First-principles data

When Ti2Ta2CoRu3Al8 (#42) is calculated with PET-OMat-S (machine-learned potential), the formation energy per atom is -0.36 eV per atom.

When Ti3Nb3Ge2Si (#189) is calculated with r2SCAN, the formation energy per atom is -0.67 eV per atom.

We ran HSE06 on the Pt2Ni2Cu5Al(1 0 0) surface (#5) (8.4 Å thin film) and found that its work function Φ is 4.86 eV.

We ran PBEsol on a (110) slab of RuPdGa2 (with a thickness of about 9 Å) and found that its cell parameter a is 4.311 Å, its b-axis lattice constant is 5.934 Å, its mean nearest-neighbor separation is 2.546 Å and its separation of the outermost nuclei along the surface normal is 6.648 Å.

We ran LDA on the InCrO2(11-20) surface (#166) (7.5 Å thin film) and found that its net spin moment is 0.72 μB/atom.

When TiAl3 (I4/mmm) is calculated with LDA, the density of states within about 0.4 eV of the Fermi energy is 0.382 states/eV per atom.

When a two-dimensional (2D) nanosheet of Sn3TeSe8 is calculated with r2SCAN, the electron affinity χ is 5.19 eV.

When the ScZrZn3(0 1 0) surface (#63) (12.7 Å thin film) is calculated with HSE06, the density of states within about 0.2 eV of the Fermi energy is 0.545 states/eV per atom.

When ordered Mg0.5Zn0.5Ag2SiS4 (#38) is calculated with HLE17, the CBM effective mass is 0.29 m₀.

We ran LDA on Hf4Cr3C2N5 (#160) (remark: doubtful: it includes the strain energy of another functional's geometry) and found that its formation energy per atom is -1.42 eV per atom.

When an As-for-Se substitution (As_Se) in Mo3VS6Se2 (#44) (substitution level 1/4) is calculated with rVV10, the density of states within about 0.4 eV of the Fermi energy is 0.511 states/eV per atom.

When a neutral Fe-on-Pt antisite (site 3 of 5) in TaFePt14 (P4/mmm) (32-atom cell) is calculated with r2SCAN, the density of states within about 0.4 eV of the Fermi energy is 0.901 states/eV per atom, the spin polarization near EF is -4.37 %, the net spin magnetization integrated over the cell is 14.72 μ_B and the largest on-site spin moment is 3.591 μ_B.

When a neutral Al vacancy (V_Al) in Ta4Mn5Al (#123) (pure-element reservoirs, 40-atom supercell) is calculated with SOGGA (remark: doubtful: it includes the strain energy of another functional's geometry), the formation energy E_f is 4.30 eV.

When a Ge-for-P substitution (Ge_P) (site 2 of 2) in GaAl6P4As3 (#44) (substitution level 1/8) is calculated with r2SCAN+D3(BJ), the computed widest DOS gap near the Fermi level EF is 1.179 eV and the computed energy gap between occupied and unoccupied states is 0.000 eV.

When ordered Cd0.6Hg0.4S (#44) is calculated with PET-OMat-S (machine-learned potential), the lowest zone-centre optic mode frequency (negative when imaginary) is 27.00 cm⁻¹.

When TiVC2 (#194) is calculated with SevenNet-l3i5 (machine-learned potential) (remark: without LO-TO splitting), the ω_max(Γ) is 676 cm⁻¹.

When the (100) surface of CuAsSe (Pnma) (11.6 Å film) is calculated with PET-OMAD-S (machine-learned potential), the E_surf is 0.37 J/m².

We ran PBEsol on an Ir-for-Pd substitution (Ir_Pd) in kotulskite (PdTe) (#194) (substitution level 1/16) and found that its substitution energy E_sub is 0.84 eV.

When PdNiSb (#216) is calculated with MACE-MPA-0 (machine-learned potential), the lowest zone-centre optic mode frequency (negative when imaginary) is 112.0 cm⁻¹.

We ran HISS on the (110) surface of RuNi3Al4 (P4/mmm) (10.4 Å film) (remark: doubtful: it includes the strain energy of another functional's geometry) and found that its E_surf is 2.05 J/m².

When a neutral Se vacancy (Vac_Se) (site 1 of 4) in MoVS2Se2 (#6) (24-atom host supercell) is calculated with r2SCAN+D3(BJ), the density of states within about 0.4 eV of the Fermi energy is 0.208 states/eV per atom, the spin polarization near EF is 11.48 %, the net spin magnetization integrated over the cell is 1.821 μ_B and the largest on-site spin moment is 0.691 μ_B.

We ran PBEsol on a (101) slab of Mg2Y3Sc (thickness ≈ 14 Å, indexed as {301} in the underlying tetragonal cell, Li substituted for the outermost Mg) and found that its mean nearest-neighbor separation is 3.230 Å, its separation of the outermost nuclei along the surface normal is 12.64 Å and its distance from a substituent to the closest unsubstituted atom of the slab is 3.290 Å.

We ran r2SCAN+rVV10 on neutral antisite Ti on the Ta sublattice (Ti_Ta) in TiTaC (#156) (27-atom host supercell) and found that its density of states within about 0.4 eV of the Fermi energy is 0.710 states/eV per atom.

When AgCuAl6 (#225) is calculated with MS-PBEl (remark: doubtful), the density of states within about 0.4 eV of the Fermi energy is 0.381 states/eV per atom.

We ran LDA on the ScAgTe2(0 0 1) surface (#113) (4.6 Å thin film) (remark: doubtful: it includes the strain energy of another functional's geometry) and found that its E_surf is 0.30 J/m².

We ran r2SCAN on Ir3Si (#140) and found that its density of states within about 0.4 eV of the Fermi energy is 0.547 states/eV per atom.

We ran r2SCAN on the (100) surface of α-TeO2 (P41212) (12.1 Å film) and found that its E_surf is 0.46 J/m².

When a Ge-for-Si substitution (Ge_Si) in SrCu3Si2 (#194) (substitution level 1/12) is calculated with PBEsol, the density of states within about 0.4 eV of the Fermi energy is 0.371 states/eV per atom.

When Bi substituting for Sb in HgSbAs (P3m1) (1 in 9) is calculated with PBEsol, the cell parameter a is 3.972 Å, the length of lattice vector c is 5.526 Å, the ⟨d⟩ from the doped site to its 6 NNs is 2.987 Å and the per-atom volume change ΔV/V0 is 0.758 %.

When a neutral Co vacancy (site 1 of 2) in Ti6Co7Al16 (Fm-3m) (29-atom cell, from the pure elements) is calculated with LDA (remark: doubtful: it includes the strain energy of another functional's geometry), the formation energy E_f is 1.34 eV.

We ran SCAN+rVV10 on CdPb3S4 (#221) (remark: doubtful: the cell and its end members may not have kept one structure) and found that its alloy formation enthalpy from the Fm-3m parent compounds PbS and CdS is 53.88 meV/atom.

When the Zr3RuO(1 1 0) surface (#63) (9.4 Å thin film) is calculated with r2SCAN, the density of states within about 0.2 eV of the Fermi energy is 0.761 states/eV per atom.